HfSi2O6 in C222, at 5 gigapascals; LAK; theoretical energy gap 5.16 eV